Simulation summary

[DFT-HSE06] hexagonal BN, nearest-neighbor Vac_B–C_N pair (remark: C_N–v_B(-3) may not be converged; C_N–v_B can rearrange into a lower defect): (2−/3−) CTL above the VBM = 5.13 eV, (2−/3−) CTL below the CBM = 0.42 eV
[DFT-HSE06] CuLa₃GeSe₇ (P6₃), point defect La_Ge: (1+/1−) CTL above the VBM = 0.45 eV, (1+/1−) CTL below the CBM = 1.69 eV
[DFT-HSE06] wurtzite AlN (P6₃mc), nearest-neighbor Ti_Al–Si_Al pair (remark: at or just beyond a band edge in HSE06): (1−/2−) CTL above the VBM = 5.71 eV, (1−/2−) CTL below the CBM = -0.11 eV
[DFT-HSE06] TaLiO₃ (Pnma), point defect Hᵢ: (1+/1−) CTL above the VBM = 3.84 eV, (1+/1−) CTL below the CBM = 0.40 eV
[DFT-HSE06] ZnMg₃O₄ (Cm), point defect N_O, site 2a at 0.3 0 0.3: (2+/1+) CTL above the VBM = 0.64 eV, (2+/1+) CTL below the CBM = 3.68 eV, (1+/0) CTL above the VBM = 0.73 eV, (1+/0) CTL below the CBM = 3.60 eV, (0/1−) CTL above the VBM = 2.44 eV, (0/1−) CTL below the CBM = 1.88 eV
[DFT-HSE06] CdSO₄·H₂O (P2₁/c), point defect Li_Cd (remark: further charges may be stable): (0/1−) CTL above the VBM = 0.67 eV, (0/1−) CTL below the CBM = 4.96 eV
[r2SCAN with HSE06 band edges] SnZn₂O₄ (Cmmm), point defect Li_Zn (remark: further charges may be stable): (0/1−) CTL above the VBM = 1.08 eV, (0/1−) CTL below the CBM = 1.40 eV
[DFT-HSE06] HfSiO₄ (I4₁/amd), point defect Vac_Hf (remark: the host may rearrange around v_Hf(+1)): (1+/0) CTL above the VBM = 0.96 eV, (1+/0) CTL below the CBM = 6.28 eV
[DFT-HSE06] InAsS3 (Cmc21), S on As's site: (1+/1−) CTL above the VBM = 0.54 eV, (1+/1−) CTL below the CBM = 0.96 eV
[r2SCAN with HSE06 band edges] Mo₂Zn₃O₉ (P2₁/m), point defect Ce_Zn, site 2a at 0 0 0: (2+/1+) CTL above the VBM = 2.17 eV, (2+/1+) CTL below the CBM = 2.32 eV
[r2SCAN+rVV10 with HSE06 band edges] SiAs₄Se₈ (F-43m), point defect N_Se, site 16e at 0.12 0.12 0.12: (0/1−) CTL above the VBM = 0.01 eV, (0/1−) CTL below the CBM = 1.02 eV
[r2SCAN with HSE06 band edges] K3P6N11 (P4132), K vacancy, site 4a at 0.38 0.38 0.38 (remark: further charges may be stable): (0/1−) CTL above the VBM = 0.83 eV, (0/1−) CTL below the CBM = 4.57 eV